* CdS (cadmium(II) sulfide) (space group R3m), holes in the valence band: r2SCAN + spin-orbit coupling Seebeck coefficient at 300 K and a carrier concentration of 1e+18 cm⁻³ 585 μV/K, Seebeck coefficient at 300 K and a carrier concentration of 1e+19 cm⁻³ 389 μV/K, Seebeck coefficient at 300 K and a carrier concentration of 1e+20 cm⁻³ 206 μV/K, Seebeck coefficient at 300 K and a carrier concentration of 1e+21 cm⁻³ 65 μV/K
* LaYO$_3$ (lanthanum yttriate) (space group C2): r2SCAN elastic stiffness C46 0.3 GPa
* BaMg$_2$P$_2$ (space group P-3m1), for T = 600 K: r2SCAN+rVV10 lattice thermal conductivity κ$_L$ of an individual 100 nm crystallite along the a axis 2.7 W/m-K, κ$_L$ along b in a single 100 nm grain 2.7 W/m-K, lattice thermal conductivity κ$_L$ of an individual 100 nm crystallite along the c axis 1.5 W/m-K
* Sc3TlB (space group Pm-3m): PBEsol + spin-orbit coupling temperature coefficient of resistivity at 300 K 0.39 % per K, electrical resistivity at 77 K 18 uOhm cm, lowest 8 nm nanowire resistivity among the three axes at 300 K 150 uOhm cm, current-weighted carrier mean free path ℓ (300 K) 2.1 nm, Drude scattering time τ at 300 K 6.8 fs, electronic thermal conductivity from the Wiedemann–Franz law at 300 K 6.1 W/m-K
* LaIr2Si2 (space group I4/mmm): r2SCAN dν/dP of the highest-wavenumber mode 4.2 cm-1/GPa, −∂ln ν/∂ln V for the topmost phonon mode 1.51, lowest Grüneisen parameter among modes from 50 cm-1 upward 0.8, K$_0$ 149 GPa
* barium tetragermanate-type BaSi$_4$O$_9$ (space group P321), for T = 600 K: r2SCAN median mean free path of heat-carrying phonons 7.2 nm, median heat-carrier speed 2.5 km/s, median heat-carrier lifetime 3.7 ps
* Fe(SeO3)F (space group P21/c): r2SCAN+U average phonon frequency of the Fe atoms 254 1/cm, average phonon frequency of the Se atoms 254 1/cm, average phonon frequency of the O atoms 437 1/cm, average phonon frequency of the F atoms 302 1/cm
* CaZn$_7$O$_8$ (space group P3m1), holes in the valence band: r2SCAN + spin-orbit coupling Seebeck coefficient at 600 K and a carrier concentration of 1e+18 cm⁻³ 777 μV/K, Seebeck coefficient at 600 K and a carrier concentration of 1e+19 cm⁻³ 579 μV/K, Seebeck coefficient at 600 K and a carrier concentration of 1e+20 cm⁻³ 382 μV/K, Seebeck coefficient at 600 K and a carrier concentration of 1e+21 cm⁻³ 194 μV/K
* KGaCr2O8 (space group C2/m): r2SCAN upper limit of the phonon spectrum 1048 1/cm, highest LO phonon frequency at Γ 1048 1/cm, centroid of the phonon DOS 403 1/cm, T$_D$ derived from the average phonon frequency 773 K, largest phonon band gap 331 1/cm, ZPVE 74.9 meV/atom
* ordered MgSe$_{0.8}$S$_{0.2}$ (space group Immm): r2SCAN single-axis rms displacement u$_{rms}$ (Mg, 0 K) 0.062 Å, single-axis rms displacement u$_{rms}$ (Se, 0 K) 0.042 Å, single-axis rms displacement u$_{rms}$ (S, 0 K) 0.053 Å
* MgMnF$_6$ (space group R-3): r2SCAN+U closest Mn–F contact distance 1.81 Å, closest Mg–F contact distance 1.98 Å
* Cs$_2$TeI$_6$ (cesium hexaiodotellurate(IV)) (space group Fm-3m), holes in the valence band: r2SCAN + spin-orbit coupling (remark: The undoped crystal's own electrons and holes change the coefficient by 10 μV/K or more up to 10¹⁸ per cm³ at 900 K, and the second set's often at heavier doping and lower temperature too. Those values hang on the gap, and on giving electrons and holes the same relaxation time. r2SCAN usually makes a gap too narrow. HSE06 gives these bands a gap of 1.58 eV) Seebeck coefficient at 600 K and a carrier concentration of 1e+18 cm⁻³ 729 μV/K, Seebeck coefficient at 600 K and a carrier concentration of 1e+19 cm⁻³ 530 μV/K, Seebeck coefficient at 600 K and a carrier concentration of 1e+20 cm⁻³ 333 μV/K, Seebeck coefficient at 600 K and a carrier concentration of 1e+21 cm⁻³ 137 μV/K